{"formula": "amorphous Si3N4 with 4.3 NH2 and 4.3 NH per nm²", "case": "reaction [C2H3O2]* + RuCpEt(CO)2 → [C2H3O2]Ru(C5H5)Et(CO)* + CO (RuCpEt(CO)2 = dicarbonyl(cyclopentadienyl)(ethyl)ruthenium) at a full inhibitor layer of acetic acid (bound by AcOH + NH2* → C2H3O2* + NH3; 4.3 per nm²), less one molecule per cell,, 1.16 nm² cell, gas at 10 Pa", "xc": "transition-state theory on r2SCAN+rVV10", "remark": "not checked against measurements; an unconfirmed saddle; its edge-sharing tetrahedra may be unusually reactive; one patch of a glass that a learned potential made; the slab has a lower form; with estimated vibrations", "log10 of the net turnover frequency in s⁻¹ at 150 °C, neglecting competing reactions": -24.1, "log10 of the net turnover frequency in s⁻¹ at 250 °C, neglecting competing reactions": -20.0, "log10 of the net turnover frequency in s⁻¹ at 350 °C, neglecting competing reactions": -17.3}
{"formula": "amorphous SiO2 with 4.1 OH per nm²", "case": "reaction [C4H10O3P]* + Ru(tmm)(CO)3 → [C4H10O3P]Ru(tmm)(CO)2* + CO (Ru(tmm)(CO)3 = tricarbonyl(trimethylenemethane)ruthenium) at a full inhibitor layer of butylphosphonic acid (bound by BuPO3H2 + OH* → PC4H10O3* + H2O; 3.4 per nm²), 1.45 nm² cell, gas at 10 Pa", "xc": "transition-state theory on r2SCAN+rVV10", "remark": "not checked against measurements; an unconfirmed saddle; one patch of a glass that a learned potential made; the slab has a lower form; with estimated vibrations", "log10 of the net turnover frequency in s⁻¹ at 150 °C, neglecting competing reactions": -16.0, "log10 of the net turnover frequency in s⁻¹ at 250 °C, neglecting competing reactions": -13.3, "log10 of the net turnover frequency in s⁻¹ at 350 °C, neglecting competing reactions": -11.4}
{"formula": "amorphous HfO2 with 6.7 OH/nm²", "case": "reaction [C6H5S]* + Hf(NMe2)4 → NMe2* + [C6H5S]Hf(NMe2)3 (Hf(NMe2)4 = tetrakis(dimethylamido)hafnium) at a full inhibitor layer of benzenethiol (bound by PhSH + OH* → C6H5S* + H2O; 4.2 per nm²), 1.19 nm² supercell, gas pressure 10 Pa", "xc": "transition-state theory on r2SCAN+rVV10", "remark": "not checked against measurements; from a constrained structure, not a true saddle; one patch of a glass that a learned potential made; with estimated vibrations", "log10 of the net turnover frequency in s⁻¹ at 150 °C, neglecting competing reactions": -28.2, "log10 of the net turnover frequency in s⁻¹ at 250 °C, neglecting competing reactions": -24.3, "log10 of the net turnover frequency in s⁻¹ at 350 °C, neglecting competing reactions": -21.6}
{"formula": "pristine Ru(0001)", "case": "reaction HfCl4 → HfCl4* (between the inhibitors) at a full inhibitor layer of ethanol (bound by EtOH → C2H5O* + ½ H2; 5.7 per nm²), 1.57 nm² supercell, gas pressure 10 Pa", "xc": "transition-state theory on r2SCAN+rVV10", "remark": "not checked against measurements; from a constrained structure, not a true saddle; the inhibitors move aside, over an unknown barrier; the top may be a constrained point on the way into the layer; with estimated vibrations", "log10 of the net turnover frequency in s⁻¹ at 150 °C, neglecting competing reactions": -0.1, "log10 of the net turnover frequency in s⁻¹ at 250 °C, neglecting competing reactions": -0.2, "log10 of the net turnover frequency in s⁻¹ at 350 °C, neglecting competing reactions": -0.2}
{"formula": "pristine W(110)", "case": "reaction MoOCl4 → MoOCl3* + Cl* at a full inhibitor layer of acetic acid (bound by AcOH → C2H3O2* + ½ H2; 7.4 per nm²), less one molecule per cell,, 1.48 nm² supercell, gas pressure 10 Pa", "xc": "transition-state theory on r2SCAN+rVV10", "remark": "not checked against measurements; a product has no bond to the surface, and might desorb; each molecule is taken to wait as the bound ion; the adsorbed precursor is ionized, so this holds only at about one per cell; the inhibitors move aside, over an unknown barrier; the product can fall back, so it assumes a further step that takes 1 s; the top may be a constrained point on the way into the layer; with estimated vibrations", "log10 of the net turnover frequency in s⁻¹ at 250 °C, neglecting competing reactions": -7.0, "log10 of the net turnover frequency in s⁻¹ at 400 °C, neglecting competing reactions": -5.7, "log10 of the net turnover frequency in s⁻¹ at 550 °C, neglecting competing reactions": -4.9}
{"formula": "amorphous Al2O3 with 7.2 OH/nm²", "case": "reaction O-H* + GaCl3 → O-GaCl2* + HCl, 1.11 nm² supercell, gas pressure 10 Pa", "xc": "transition-state theory on ωB97M-V//r2SCAN+rVV10", "remark": "r2SCAN+rVV10 missed its lab check on sticking probabilities; includes a surface proton's move; one patch of a glass that a learned potential made; other bonds change too; the saddle covers only part of the step; the slab has a lower form; with estimated vibrations", "log10 of the net turnover frequency in s⁻¹ at 150 °C, neglecting competing reactions": -4.6, "log10 of the net turnover frequency in s⁻¹ at 250 °C, neglecting competing reactions": -1.5, "log10 of the net turnover frequency in s⁻¹ at 350 °C, neglecting competing reactions": 0.7, "log10 of the net turnover frequency in s⁻¹ at 450 °C, neglecting competing reactions": 2.2}